First-principles data

Q: What does r2SCAN+rVV10 give for the band of the antisymmetric Hf-O stretch of O bonded to three Hf and Mo (one mode per cell) at the reacting site after the step O-MoO2Cl* + H2O → O-MoO2(OH)* + HCl (earlier: MoO2Cl2 binds at O-H and loses Cl as HCl) on HfO2(-111) (monoclinic, hydroxylated, terminal OH 2.3/nm², bridging OH 2.3/nm²) (1.3 nm² per periodic cell) (remark: the product may have lower forms; less sure, as it couples to atoms that were held)?
A: The contrib. of named motion to band is 70 %.

Task: estimate the PBE0-D3(BJ) on r2SCAN+rVV10 geometries result for the reaction Si-O + HF → Si-F + H-O of one molecule with one Si-O bond in a-La2Si2O7 (for one representative 1.66 Å Si–O bond, attacked Si coordinated by 4 O, leaving O by 2 Si, Si–O–Si angle 118°) (remark: barely checked against measurements; a learned potential made the glass; other bonds change too; probably about 0.2 eV too low, to judge by coupled cluster on molecules; the search is unsure in glasses with a metal; the highest of 2 saddles; includes the molecule's move from another atom, where it may react more easily; the attacked bond doesn't fully break).
Answer: barrier height from the molecule's lowest-energy configuration adjacent to the bond 0.60 eV

Q: What does DFT (r2SCAN) give for GaAlAs2 (P-4m2) doped with magnesium to 6.8×10²⁰ cm⁻³ (6.25% of the gallium sites) (non-SOC calculation, ordered alloy host at its undoped r2SCAN lattice constants, periodic neutral impurity array) (remark: not checked against measurements)?
A: The doped-to-undoped band velocity ratio at the Fermi surface, corrected for supercell band folding is 0.95, the unfolded spectral weight at the Fermi level is 95 %, the Mg contribution to the band at the Fermi level is 0.6 % and the wavefunction weight of the undoped band on the replaced atom at kF is 0.9 %.

Task: estimate the DFT (r2SCAN) result for an O atom (bonded to 4 In at 2.10 to 2.26 Å) in amorphous ternary oxide containing indium and zinc in a mole ratio of 5 to 1 (non-defective cell, melt-quench realization 4) (remark: such values missed their lab check; a learned potential made the glass).
Answer: ¹⁷O QCC (C_Q) 1.38 MHz and quadrupolar asymmetry parameter ηQ 0.18

Q: What does DFT (r2SCAN) give for a lead atom occupying a gallium lattice site (Pb_Ga) in beta-gallia (space group No. 12) (Ga site with 6 O ligands, mean bond length 2.00 Å, net spin moment 1 μB when the charge is 0 and 0 μB when it is -1) (remark: one charge is never the lowest (negative U))?
A: The ΔQ (0/-1) is 2.14 amu^½ Å and the maximum displacement of any atom between the q = 0 and q = -1 geometries is 0.18 Å.

Q: What does r2SCAN-D4//ωB97X-D3(BJ) give for the gas-phase dissociation SeMe(OtBu) → SeMe + OtBu (remark: not checked against measurements)?
A: The bond dissociation energy at 0 K is 2.14 eV.

Q: What does LAK ΔSCF on r2SCAN geometries give for a Mo atom (bonded to 1 N at 2.14 Å, 8 Mo at 2.58 to 3.19 Å and 1 Si at 2.58 Å; bonded to the added N; in the electrode's outer plane) at N on O's site (1.5 Å outside the electrode's outer plane) in a stack of amorphous SiO2 capacitor with Mo(110) electrodes and 1.8 excess O atoms per nm² (remark: atoms' shifts narrowly missed their lab check; one small model of the interface; the stack has a lower, rebuilt form)?
A: The EB(Mo 3d, with defect) − EB(Mo 3d, same atom without defect) is -0.14 eV.

Q: What does HSE06 on r2SCAN geometries give for an O atom (bonded to 1 In and 2 Ga; 2.47 Å from the defect) at an O vacancy holding one H (charge +1; as H on metal; the missing O was bonded to 1 In and 3 Ga; nearest metals Ga at 1.9 Å, Ga at 2.1 Å, Ga at 2.5 Å, In at 2.5 Å and Ga at 3.2 Å) in amorphous In-Ga-Zn-O (In:Ga:Zn = 1:4:1) (remark: such values missed their lab check; a learned potential made the glass)?
A: The ¹⁷O QCC (C_Q) is 5.76 MHz.

Task: estimate the harmonic transition-state theory on optB88-vdW//rev-vdW-DF2 result for the reaction Si3H8* → SiH3SiHSiH3* + H* on Si-terminated tetragonal WSi2(112) precovered with 4.8 CH3 per nm² (1.24 nm² cell) (remark: the same calculation in rev-vdW-DF2 missed its lab check on clean surfaces' barriers; the barrier may be too high, as the path starts above the reactants' lowest state; the surface itself rearranges; the layer rearranges into a higher form than its reference, and a lower one may exist).
Answer: log10(kf/s⁻¹) at 200 °C -0.7, log10(kf/s⁻¹) at 300 °C 1.5, log10(kf/s⁻¹) at 400 °C 3.2 and log10 γ (reaction probability per gas-phase collision with the surface, no blocking by the layer, 300 °C) -11.3

Task: estimate the PBEsol + Kubo-Greenwood result for randomly distributed Ga_Al substitutional defects in copper dialuminide (space group No. 140) (concentration 9% on the aluminum sublattice, 6.2 per 100 sites overall, frozen ions, orientationally averaged) (remark: the extrapolation to zero broadening is over 20% unsure; may be somewhat high, as the method gives the perfect crystal a resistivity too).
Answer: residual (zero-temperature) resistivity 2.2 μΩ-cm and residual electrical resistivity normalized by defect concentration 0.36 μΩ cm per % of sites

Q: What does HSE06 on r2SCAN geometries give for an O atom (bonded to 3 In and 1 Zn at 2.04 to 2.35 Å) in amorphous ternary oxide containing indium and zinc in a mole ratio of 2 to 1 (non-defective cell, melt-quench realization 6) (remark: such values missed their lab check; a learned potential made the glass)?
A: The ¹⁷O QCC (C_Q) is 2.20 MHz.

Task: estimate the DFT (r2SCAN) result for anatase TiO2 (I41/amd) with Cl on 3.12% of the O sites (1.8×10²¹ cm⁻³) (periodic array of neutral dopants, at the undoped r2SCAN lattice, site symmetry m, no spin-orbit coupling) (remark: the same calculation in HSE06 missed its lab check; the Fermi level is uncertain).
Answer: εF − εv 3.171 eV

Task: estimate the ωB97M-V//ωB97X-D3(BJ) result for the gas-phase dissociation SiI(NMe2)⁺ → SiI + NMe2⁺ (rearranged) (remark: not checked against measurements).
Answer: dissociation energy (T = 0 K) 1.42 eV

Task: estimate the ωB97M-V/SMD//B3LYP-D4 with no outer waters result for the reaction [Pt(OH)4(H2O)2] + CH3N5 ⇌ [Pt(CH3N5)(OH)4(H2O)] + H2O in aqueous solution (ligand, in any protonation state: 5-aminotetrazolate) (remark: not checked against measurements, and ωB97M-V/SMD's mean absolute error on binding constants is 9.3 log units).
Answer: log K at 25 °C 8.1 and standard Gibbs free energy change for the reaction at 25 °C -46.3 kJ/mol

Q: What does rev-vdW-DF2 give for the band of the O-H stretch of hydrogen-bonded OH bonded to Si (one mode per cell) at the reacting site after the step O-SiMe3* + WF6 → O-WF5* + SiMe3F (earlier: SiMe3(NMe2) binds at O-H and loses NMe2 as HNMe2) on hydroxylated (101) face of α-cristobalite SiO2 with 4.9 OH nm⁻² present as single silanols (1.6 nm² per periodic cell) (remark: not checked against measurements; the product may have lower forms)?
A: The integrated IR absorption intensity per cell, polarised along the surface normal is 44 km/mol.

Task: estimate the transition-state theory with Eckart tunneling on PBE0-D3(BJ)//ωB97X-D3(BJ) result for the protolytic elimination of CH4 from Si(CH3)4 + HBr to form SiBr(CH3)3 in the gas phase (remark: the same calculation in ωB97M-V missed its lab check on rates).
Answer: log₁₀ of the rate coefficient in cm³ molecule⁻¹ s⁻¹ at 100 °C in the high-pressure limit -30.7, log₁₀ of the rate coefficient in cm³ molecule⁻¹ s⁻¹ at 200 °C in the high-pressure limit -26.9, log₁₀ of the rate coefficient in cm³ molecule⁻¹ s⁻¹ at 300 °C in the high-pressure limit -24.4 and log₁₀ of the rate coefficient in cm³ molecule⁻¹ s⁻¹ at 400 °C in the high-pressure limit -22.6

Task: estimate the DFT (r2SCAN) result for an In atom (bonded to 6 O at 2.07 to 2.49 Å) in amorphous In-Ga-Zn-O (In:Ga:Zn = 2:1:3) (non-defective cell, melt-quench realization 6) (remark: such values missed their lab check, which had only other elements; a learned potential made the glass).
Answer: quadrupole coupling constant C_Q of ¹¹⁵In -214 MHz and quadrupolar asymmetry parameter ηQ 0.17

Q: What does r2SCAN molecular dynamics give for the recoil ejection of F from the surface of fluorinated rutile GeO2(110), with 5.6 terminal F and 5.6 bridging F per nm² (outermost F atom with 1 F-Ge bond to the surface, 5.418 eV recoil along the outward surface normal, 1.07 nm² cell, 0 K, single trajectory)?
A: The vertical rise Δz of F at 7.73 fs is 0.53 Å, the vertical rise Δz of F at 17.91 fs is 1.06 Å, the vertical rise Δz of F at 32.6 fs is 1.58 Å, the vertical rise Δz of F at 50.59 fs is 2.05 Å and the vertical rise Δz of F at 74.58 fs is 2.56 Å.

Task: estimate the r2SCAN+rVV10 result for BCl3 adsorbed on AlN(10-10), with one OH on each top Al and one H on each top N (coverage 1.08 per nm², intact) (remark: not checked against measurements; the surface is metastable, as it has a lower form; a bond of the surface opens).
Answer: binding energy to the surface (negative if bound) -1.62 eV

Task: estimate the harmonic transition-state theory on rev-vdW-DF2 result for Si3H8* → SiH3SiH2SiH2* + H* on O-precovered, Si-terminated Mo3Si(110) (17.0 O/nm²) (slab cell with a surface area of 1.35 nm²) (remark: this method missed its lab check on clean surfaces' barriers; the layer has a lower arrangement that the search missed; the surface itself rearranges; counts from the reactant's rearranged layer; the top may be too high, as its layer is in a higher form than the reactant's; the search may have missed a lower arrangement of the layer; may include a further rebuilding of the surface; a lower path, on which other bonds change too, may exist).
Answer: log10 γ (reaction probability per gas-phase collision with the surface, no blocking by the layer, 300 °C) -9.4

Task: estimate the optB86b-vdW on r2SCAN geometries result for dissolved In in Ni2Al3 (space group P-3m1) (rich limits set by the pure elements or spontaneous vacancies, ignoring other compounds) (remark: the same calculation in r2SCAN missed its lab check; this route is in doubt).
Answer: equilibrium activation energy Q for diffusion via Ni vacancies in the Ni-rich limit, measured from its lowest-energy site 6.42 eV, activation energy for Al-vacancy-mediated diffusion at equilibrium under Ni-rich conditions, referenced to the most stable site 2.48 eV, activation energy for Ni-vacancy-mediated diffusion at equilibrium under Al-rich conditions, referenced to the most stable site 2.30 eV and equilibrium activation energy Q for diffusion via Al vacancies in the Al-rich limit, measured from its lowest-energy site 3.51 eV

Task: estimate the RPBE result for the silicon-fluorine pair (Si_Ge–F_i) in diamond-cubic germanium (space group No. 227) (C_3v configuration in the -1 charge state, lattice constants fixed at measured values) (remark: the cell may be too small; may depend on the cell's size and k-points).
Answer: d(Si–F) at the defect 1.828 Å

Task: estimate the HSE06 ΔSCF on r2SCAN+rVV10 geometries result for a C atom (in C5H4F3O2, which has no bond to the surface; bonded to 3 F and C) of reacted trifluoroacetylacetone (enol) (split into C5H4F3O2 (with no bond to the surface) and H (on N)) on NH2- and NH-covered beta-phase Si3N4(0001) (6.0 and 6.0 per nm², respectively) (at a coverage of 0.67/nm²) (remark: its lab check passed, but had no case like this; other products may be lower; less sure, as electrons probably drifted into a level that the hole pulls down).
Answer: C 1s binding energy (referenced to the vacuum level of the adsorbate-free surface, calibrated to one measured line) 296.31 eV

Task: estimate the HSE06 ΔSCF on r2SCAN+rVV10 geometries result for a surface O atom (bonded to H and Ta, and to Al of the adsorbate; 2.2 Å below the adsorbate-free surface's top heavy atom) beside the adsorbed product of the step O-AlEt2* + H2O → O-AlEt(OH)* + C2H6 (earlier: AlEt3 monomer binds at O-H and loses Et as C2H6) on OH-terminated amorphous Ta2O5 (4.7 OH nm⁻²) (at a coverage of 0.79/nm²) (remark: its lab check passed, but had no case like this; one small patch, and a learned potential made the glass; the surface is metastable, as it has a lower form; the product may have lower forms).
Answer: O 1s binding energy (referenced to the vacuum level of the adsorbate-free surface, calibrated to one measured line) 536.65 eV and O 1s relative binding energy (substrate line set to zero) 1.33 eV

Q: What does DFT (r2SCAN) give for the boron-silicon pair (B_Si–Si_Hf) in zircon-type hafnium orthosilicate (charge -2, Cs symmetry, atom: the defect's B, with 4 O as neighbours)?
A: The highest local vibrational mode (LVM) frequency with only this atom allowed to move is 856 cm-1, the Einstein-oscillator wavenumber ν̃_E for one atom vibrating along its second-stiffest axis in an otherwise rigid lattice is 823 cm-1 and the Einstein-oscillator wavenumber ν̃_E for one atom vibrating along its axis of smallest force constant in an otherwise rigid lattice is 640 cm-1.

Q: What does hybrid DFT (HSE06) give for platinum in an interstitial position (Pt_i) in 4H-carborundum (4H polytype, charge -1, spin 1/2, about C1 symmetry, nucleus: Si with 4 C at 1.87 to 1.90 Å and 1 Si at 2.54 Å, 2.54 Å from the atom with the most spin) (remark: the isotropic part lacks core polarization)?
A: The weakest principal silicon-29 hyperfine coupling is -31.5 MHz, the intermediate-magnitude principal value of the ²⁹Si hyperfine tensor is -31.8 MHz and the largest-magnitude principal component of A(²⁹Si) is -33.3 MHz.

Q: What does RPBE on rescaled r2SCAN geometries give for an extra C atom in amorphous Ta50Si20N30 (in one cell, at the highest saddle of the easiest endless path, with nearby atoms Si 1.91, Ta 2.11, Ta 2.15, Ta 2.33, Ta 2.53 Å away, without zero-point energy) (remark: not checked against measurements; a cell of the glass isn't fully settled; the settled glass's own saddles weren't calculated, which makes the barrier unsure; a most stable site has a host atom moved to another place, and a lower one may have been missed; for H in metallic glasses such barriers are mostly above the measured ones; a learned potential made the glass)?
A: The Ea,diff is 2.70 eV.

Task: estimate the PBEsol on HSE06 geometries result for the niobium-oxygen pair (Nb_Zr–O_i) in monoclinic zirconium oxide (space group No. 14) (charge -2, spin 1/2, about C1 symmetry, nucleus: Zr with 8 O at 2.08 to 2.52 Å, 3.39 Å from the atom with the most spin) (remark: not checked against measurements).
Answer: ⁹¹Zr nuclear quadrupole coupling constant (NQCC) 35.8 MHz

Task: estimate the RPBE on r2SCAN geometries result for vacancy-assisted cadmium migration in tantalum heminitride (space group No. 162) (Ta-site substitutional–vacancy pair, vacancy also on the Ta site) (remark: the same calculation in r2SCAN missed its lab check).
Answer: activation energy of diffusion at a fixed vacancy concentration 3.33 eV

Task: estimate the rev-vdW-DF2 result for the reaction TaCp(NH)(CO)* → TaCp(NH)* + CO* on N-terminated ε-TaN(10-11) (remark: this method puts whole depositions too far uphill).
Answer: surface reaction energy ΔE, each adsorbate in its own cell 0.47 eV

Task: estimate the CCSD(T)//ωB97X-D3(BJ) result for the gas-phase formation of Ti(CH3)2F2 and Al(CH3)2F from Ti(CH3)F3 and Al(CH3)3 via ligand exchange (remark: not checked against measurements).
Answer: ΔH_rxn at 298 K 0.4 kJ/mol

Q: What does LAK on r2SCAN geometries give for a Ga atom (bonded to 4 O; 3.24 Å from the defect) at interstitial H (charge -1; as H on metal; nearest metals Ga at 1.6 Å, Zn at 2.9 Å, Zn at 3.1 Å, Ga at 3.2 Å and Zn at 3.4 Å) in amorphous ternary oxide containing gallium and zinc in a mole ratio of 1 to 2 (remark: such values missed their lab check; a learned potential made the glass; usually not the lowest form at this charge)?
A: The quadrupole interaction constant C_Q of the ⁷¹Ga nucleus is -17.9 MHz.